{"compound": "YMn2Ga4", "space_group": "I4/mmm", "method": "r2SCAN", "ωp [eV]": 2.98, "vF,rms [×10⁵ m/s]": 3.98, "bulk resistivity × electron mean free path [×10⁻¹⁶ Ω m²]": 23.4, "smallest intraband plasma frequency [eV]": 2.69, "highest plasma frequency ωp in any direction [eV]": 3.49, "ρλ along the most favorable axis [×10⁻¹⁶ Ω m²]": 17.7}
{"compound": "Na2TeO4", "space_group": "P2_1/c", "method": "r2SCAN", "mean Bader charge on sodium atoms [e]": 0.89, "mean Bader charge on tellurium atoms [e]": 3.34, "mean Bader charge on oxygen atoms [e]": -1.28}
{"compound": "Ca2RhZn", "space_group": "Amm2", "method": "r2SCAN", "C_abs/V of a small sphere in water (400–700 nm) [μm²/μm³]": 24, "C_abs/V of a small sphere in water (700–1350 nm) [μm²/μm³]": 6.6}
{"compound": "Sr2NpS4", "space_group": "Pbam", "method": "r2SCAN+rVV10", "ΔEf [eV atom⁻¹]": -2.2}
{"compound": "C4H14N2O11S2U", "space_group": "C2/c", "method": "r2SCAN+rVV10", "U 5f orbital occupancy per atom": 2.6, "centre of gravity of the occupied U 5f states with respect to the top of the valence band [eV]": -1.72, "C 2p orbital occupancy per atom": 2.9, "centre of gravity of the occupied C 2p states with respect to the top of the valence band [eV]": -4.67, "O 2p orbital occupancy per atom": 4.8, "centre of gravity of the occupied O 2p states with respect to the top of the valence band [eV]": -2.64}
{"compound": "MgNiP2O7", "space_group": "P-1", "method": "r2SCAN+U", "elastic stiffness constant C44 [GPa]": 54.3, "elastic stiffness constant C55 [GPa]": 73.1, "elastic stiffness constant C66 [GPa]": 80.7, "elastic stiffness constant C14 [GPa]": 0.2, "elastic stiffness constant C15 [GPa]": 30.3, "elastic stiffness constant C16 [GPa]": -9.8}
{"compound": "NbP2NCl12", "space_group": "C2/c", "method": "r2SCAN+rVV10", "mean Bader basin volume V_Bader of Nb [Å³]": 10.7, "mean Bader basin volume V_Bader of P [Å³]": 5.0, "mean Bader basin volume V_Bader of N [Å³]": 17.7, "mean Bader basin volume V_Bader of Cl [Å³]": 30.7}
{"compound": "MoCo2Ir", "space_group": "Amm2", "method": "r2SCAN", "elastic stiffness constant C44 [GPa]": 138, "elastic stiffness constant C55 [GPa]": 117, "elastic stiffness constant C66 [GPa]": 122}
{"compound": "C4H10Cl3N2O2U", "space_group": "P-1", "method": "r2SCAN+rVV10", "Cl 3p orbital occupancy per atom": 5.5, "centre of gravity of the occupied Cl 3p states with respect to the top of the valence band [eV]": -4.58}
{"compound": "AgV4S8", "space_group": "Pm", "method": "r2SCAN+rVV10", "bulk modulus B [GPa]": 55}
{"compound": "Rb2Ni3Te4", "space_group": "Fmmm", "method": "r2SCAN+rVV10", "principal component of the electric field gradient at the rubidium site [×10²¹ V/m²]": 3.17, "asymmetry parameter of the electric field gradient at Rb": 0.53, "Rb quadrupolar coupling constant CQ (absolute value) [MHz]": 10.2, "highest NQR transition frequency for Rb [MHz]": 5.35, "principal component of the electric field gradient at the tellurium site [×10²¹ V/m²]": -3.83, "asymmetry parameter of the electric field gradient at Te": 0.38}
{"compound": "VMo5Rh6", "space_group": "Immm", "method": "r2SCAN", "worst-axis resistivity scaling figure of merit ρ0 × λ [×10⁻¹⁶ Ω m²]": 8.03}